First-principles data

DFT (PBE) run on GaAlP2 in P-4m2, (100)-oriented surface, slab thickness = 9.7 Å finished: electron affinity χ = 4.50 eV
PBE+D3 run on Bi4Sb4Se6TeS5 in Pm (remark: doubtful) finished: direction-averaged hole mass mh (harmonic mean) = 0.346 m0
RPBE run on Al2InN3 in Cmc21, neutral missing indium atom, 48-atom host supercell finished: net spin magnetic moment per cell = 3 μB, largest on-site spin moment = 0.660 μB
PBE+D3(BJ) run on stranskiite (CuZn2As2O8) finished: largest on-site spin moment = 0.704 μB
EAM (force field) run on FeW3 in Fm-3m, (110)-oriented surface, slab thickness = 4.4 Å finished: surface energy per unit area = 2.45 J/m^2
DFT (PBEsol) run on BaZn2Sn2 in P4/nmm, (100)-oriented surface, slab thickness = 9.5 Å finished: N(E) within ~0.2 eV of EF = 0.351 states/eV per atom
HSE06@PBE run on Hf2ZrS6 in P-31m, sheet, 1 layer finished: electron affinity χ = 4.80 eV
DFT (r2SCAN) run on hexagonal Li3P, silicon-for-phosphorus substitution, +2% biaxial strain in the (0001) plane, 1/18 doping finished: largest on-site spin moment = 0.188 μB
GLLB-SC run on ZrSSe in P3m1, two-dimensional crystal, 1-layer slab finished: direction-averaged hole mass mh (harmonic mean) = 0.256 m0
PBE0 run on Zn2SSe in P-4m2 finished: computed band gap = 3.31 eV
DFT (LDA) run on AlVSe4 in P2/m, sheet, 1 layer finished: net spin moment = 0.00 Bohr magnetons per atom
DFT (PBE) run on Ag2Ta2S3Te3 in Amm2, zinc-for-silver substitution, 1 of 6 replaced finished: length of lattice vector a = 8.418 Å, lattice parameter b = 3.589 Å, c lattice constant = 14.84 Å, average nearest-neighbor distance at the 2-coordinate dopant site = 2.467 Å, relative change in volume per atom = -0.530 %
PET-OMat-S (machine-learned potential) run on W5Mo2 in C2/m finished: min. optical phonon freq. at Γ (imag. as negative) = 142.6 cm-1
PET-OMAD-S (machine-learned potential) run on Ag2CuIn in I-4m2, (100)-oriented surface, slab thickness = 4.0 Å finished: surface energy per unit area = 1.05 J/m^2
PET-OMat-S (machine-learned potential) run on HfSiC2 in P63mc finished: min. optical phonon freq. at Γ (imag. as negative) = 35.21 cm-1
DFT (LDA) run on GeBiSbTe4 in R3m, two-dimensional crystal, 2-layer slab finished: valence band maximum below the vacuum level = 4.80 eV